{"compound": "platinum digermanide (PtGe₂)", "space_group": "#58", "system": "(100) plane strained biaxially by -0.5%", "method": "PBE", "electronic DOS in a window of about ±0.2 eV centered on the Fermi energy [states/eV per atom]": 0.355, "strain-induced change in total energy [meV/atom]": 0.441, "mean biaxial stress (tension positive) [GPa]": -0.775}
{"compound": "L11 NiCu", "system": "P = 2 GPa", "method": "PBEsol", "length of lattice vector a [angstrom]": 2.462, "unit-cell edge length c [angstrom]": 12.15, "mass per unit volume [g cm⁻³]": 9.551, "⟨d_NN⟩ [angstrom]": 2.462, "min. Cu–1NN distance [angstrom]": 2.462, "largest Cu–ligand distance in the first coordination shell [angstrom]": 2.474}
{"compound": "Zn4TeSe2S", "space_group": "P-42m", "method": "PET-OMat-S+D3(BJ) (machine-learned potential)", "average volume per atom [Å^3/atom]": 23}
{"compound": "AuAgZn2", "space_group": "Fm-3m", "method": "optB88-vdW", "calculated band gap [eV]": 0.0}